crystal; symmetry; system; method; remark; result
trigonal Sn5Ge7 (tin germanide); P3, no. 143; -; DFT (PBE); -; average volume per atom 28.9 Å^3/atom
monoclinic ordered Sn0.25Ge0.75Te; C2/m, no. 12; -3.6% uniaxial strain along [100]; DFT (PBEsol); -; "E(ε) − E(0) 7.012 meV/atom; uniaxial stress (tension positive) -2.175 GPa"
rhombohedral ordered In0.5GaAl0.5O3; R3, no. 146; R3 order with 100% unlike pairs; DFT (PBEsol); -; E − E(R3 order, 54% unlike pairs) 3.923 meV/atom
BC2N; P2221; -; DFT-LDA; -; average volume per atom 5.7 Å^3/atom
trigonal ordered In0.5Ga0.5As; P3m1, no. 156; -; DFT (PBE); -; average volume per atom 26.7 Å^3/atom
monoclinic ordered AlP0.75As0.25; Cm, no. 8; +3.6% biaxial strain in the (001) plane; DFT (PBE); -; "longest P bond length in the first coordination shell 2.449 Å; strain perpendicular to the (001) plane -2.773 %"
trigonal TaMoS2Se2; P3m1, no. 156; -1.5% biaxial strain in the (0001) plane; optB88-vdW; -; density of states N(E) averaged over approximately E_F ± 0.4 eV 0.366 states/eV per atom
rhombohedral ordered In0.25Ga0.25Al0.5P; R3m, no. 160; -0.75% uniaxial strain along [0001]; DFT (PBEsol); -; "lattice constant a 3.938 Å; unit cell dimension c 76.63 Å; calculated density 3.508 g/cm3; average nearest-neighbor distance 2.372 Å; shortest bond length from Al to its first coordination sphere 2.344 Å; longest Al bond length in the first coordination shell 2.390 Å"
trigonal Sc2GaN3 (scandium gallium nitride); P-3m1, no. 164; -; DFT (PBE); -; "G_VRH 104.1 GPa; modulus of elasticity (Hill average) 266.4 GPa; single-crystal elastic constant C11 396.4 GPa; single-crystal elastic constant C12 124.8 GPa; single-crystal elastic constant C13 90.46 GPa"
trigonal ordered CdSe0.5Te0.5; P3m1, no. 156; +1.5% biaxial strain in the (0001) plane; PBE+D3; -; lowest q = 0 optical phonon frequency ν_opt (minus sign if imaginary) 27.26 cm⁻¹
trigonal Cr2MnP3 (chromium manganese phosphide); P-3m1, no. 164; -; DFT (PBE); -; magnetic moment per atom 0.21 μB/atom
hexagonal Zn3O2Se; P-6m2, no. 187; at 5 GPa; DFT (PBEsol); -; density of states N(E) averaged over approximately E_F ± 0.4 eV 0.126 states/eV per atom
trigonal In2HfMnSi2 (indium hafnium manganese silicide); P-3m1, no. 164; -; DFT (PBE); -; average volume per atom 18.5 Å^3/atom
hexagonal TiTaSi2 (titanium tantalum silicide); P-6m2, no. 187; +2.4% uniaxial strain along [001]; DFT (PBEsol); -; average volume per atom 15.2 Å^3/atom
tetragonal ScLuAl2O6 (scandium lutetium aluminum oxide); I-42m, no. 121; -; r2SCAN meta-GGA; -; harmonic mean of the directional hole effective masses 1.091 mₑ
trigonal TiWN (titanium tungsten nitride); P31m, no. 157; +2.4% biaxial strain in the (0001) plane, other dimensions held; PET-MAD-S 1.6 (machine-learned potential); -; "E(ε) − E(0) 23.57 meV/atom; mean in-plane stress (negative in compression) 12.97 GPa"
6H-SiC; -; started as P63mc (form 2); GFN1-xTB (tight binding); -; total energy with respect to the P63mc structure (form 1) 3.53 meV/atom
C40 TaGe2; -; -4.5% biaxial strain in the (10-10) plane; DFT (PBE); -; "density of states N(E) averaged over approximately E_F ± 0.2 eV 0.333 states/eV per atom; E(ε) − E(0) 86.90 meV/atom; mean in-plane stress (negative in compression) -19.93 GPa"
Al2PSb; F-43m; -; SevenNet-0 (machine-learned potential); -; average volume per atom 24.8 Å^3/atom
Ru4GeSn; P-6m2; -; MACE-MPA-0 (machine-learned potential); -; "single-crystal elastic constant C11 265.7 GPa; single-crystal elastic constant C12 276.9 GPa; single-crystal elastic constant C13 138.7 GPa; single-crystal elastic constant C33 334.7 GPa; single-crystal elastic constant C44 8.81 GPa"
PtPdGeSi; Pmn21; +2% uniaxial strain along [001]; SevenNet-0 (machine-learned potential); -; average volume per atom 16.0 Å^3/atom
trigonal Ir-Co compound IrCo2; P3m1, no. 156; -3% biaxial strain in the (0001) plane; DFT (PBE); -; "lattice constant a 2.564 Å; unit cell dimension c 12.52 Å; calculated density 14.45 g/cm3; average nearest-neighbor distance 2.513 Å; shortest bond length from Co to its first coordination sphere 2.456 Å; longest Co bond length in the first coordination shell 2.626 Å"
cubic Li3W4O12 (lithium tungsten oxide); Im-3m, no. 229; -; DFT (PBEsol); -; density of states N(E) averaged over approximately E_F ± 0.4 eV 0.170 states/eV per atom
trigonal ordered InP0.5Sb0.5; P3m1, no. 156; -2.4% biaxial strain in the (10-10) plane; SevenNet-0 (machine-learned potential); -; "E(ε) − E(0) 6.141 meV/atom; mean in-plane stress (negative in compression) -1.311 GPa"
trigonal ZrTa2C3 (zirconium tantalum carbide); P-3m1, no. 164; -; DFT (PBEsol); -; lowest q = 0 optical phonon frequency ν_opt (minus sign if imaginary) 104.3 cm⁻¹
TaS2 (tantalum sulfide); -; two-dimensional structure, -0.8% biaxial strain in its plane; DFT-LDA; -; vacuum work function 6.04 eV
trigonal ZnSiN2; P3m1, no. 156; +2% uniaxial strain along [0001], other dimensions held; HSE06 hybrid DFT; -; calculated minimum vertical band gap 1.741 eV
SnPbSSe; Pm; -1.5% uniaxial strain along [010]; rev-vdW-DF2; doubtful: the k-points may have missed a band edge, or a crossing of bands; harmonic mean of the directional hole effective masses 0.492 mₑ
HfZr; P-6m2; +1% biaxial strain in the (0001) plane; DFT (PBE); -; lowest q = 0 optical phonon frequency ν_opt (minus sign if imaginary) 80.42 cm⁻¹
rhombohedral Ta2TiC2 (tantalum titanium carbide); R-3m, no. 166; -; PET-OMat-S (machine-learned potential); -; ΔH_f -0.76 eV per atom
tetragonal LuPt4P2 (lutetium platinum phosphide); P42/mnm, no. 136; on the lattice of LuNi4P2; DFT (PBEsol); -; density of states N(E) averaged over approximately E_F ± 0.4 eV 0.434 states/eV per atom
trigonal ordered In0.5Ga0.5Se0.75Te0.25; P3m1, no. 156; -0.8% biaxial strain in the (0001) plane; r2SCAN+D3(BJ); -; "E(ε) − E(0) 1.162 meV/atom; mean in-plane stress (negative in compression) -0.785 GPa"